{"compound": "OsCoSb4", "space_group": "P2/m", "system": "(110) surface, 8.5 Å film", "method": "PBEsol", "remark": "doubtful: it includes the strain energy of another functional's geometry", "surface energy γ [J m-2]": 1.2}
{"compound": "Al4 As1 P1 Sb2(11-20)", "space_group": "R3m", "system": "6.3 Å thick layer", "method": "PBE", "remark": "doubtful: the gap is so narrow that the bands may be crossed or inverted", "theoretical E_gap [eV]": 0.1}
{"compound": "PtPdSi2", "space_group": "Pmc21", "system": "(010) surface, 18.2 Å film", "method": "PBE", "work function Φ [eV]": 4.8}
{"compound": "monoclinic ZrO2(010)", "space_group": "P2_1/c", "system": "10.5 Å thick layer", "method": "PBE", "electron affinity [eV]": 1.7, "observed": "ZrO2 (phase not stated): electron affinity = 2.4 eV"}
{"compound": "Hg1 S2 Zn1", "space_group": "R3m", "method": "r2SCAN", "lattice constant a [Å]": 3.980, "c-axis lattice parameter [Å]": 19.84}
{"compound": "geikielite (MgTiO3)", "space_group": "R-3", "system": "N substituting for O, 16.7% N", "method": "PBEsol", "net μ_spin per cell [μB]": 1, "largest local spin magnetic moment μ_spin [μB]": 0.509}
{"compound": "Ca1 N2 Sc1 Tl1(11-20)", "space_group": "R3m", "system": "6.8 Å thick layer", "method": "HSEsol", "electron affinity [eV]": 2.1}
{"compound": "Cl6 Cs4 Pb1", "space_group": "R-3c", "method": "PW91", "remark": "doubtful: it includes the strain energy of another functional's geometry", "heat of formation [eV atom⁻¹]": -1.9}
{"compound": "Ge1 O8 Sn3", "space_group": "Immm", "system": "neutral vacancy on the Sn sublattice (V_Sn) (site 1 of 2), relative to the pure elements, supercell of 24 atoms", "method": "r2SCAN", "remark": "doubtful: it includes the strain energy of another functional's geometry", "defect formation energy [eV]": 12.7}
{"compound": "Ir1 Pt2(001)", "space_group": "Immm", "system": "12.5 Å thick layer", "method": "PBE", "mean NN distance [Å]": 2.704, "film thickness (nucleus to nucleus) [Å]": 10.86, "closest atom–atom distance [Å]": 2.681}
{"compound": "Ge1 O4 Ti1(010)", "space_group": "Cmmm", "system": "16.3 Å thick layer", "method": "vdW-DF2", "valence band maximum below the vacuum level [eV]": 7.9}
{"compound": "C1 Li2 O1 S2", "space_group": "Cc", "method": "PBEsol", "E_mix (ref. Li2CO3 and Li2CS3, both C2/c) [meV/atom]": 38.06}